Computed values

The band of the bend of NH bonded to Hf and Si (mixed with the wag of NH2 bonded to Si; the lower in wavenumber of 2 such; one mode per cell) at the reacting site after the step N-H* + HfCl4 → N-HfCl3* + HCl on dimerized Si(100)-(2×1) slab with one Si–NH$_2$ and one Si–H bond per dimer (all Si–NH$_2$ on the same side of the row) (1.2 nm² supercell) was studied in r2SCAN+rVV10 (remark: not checked against measurements; the product may have lower forms), where its out-of-plane IR intensity per cell equals 4.0 km/mol.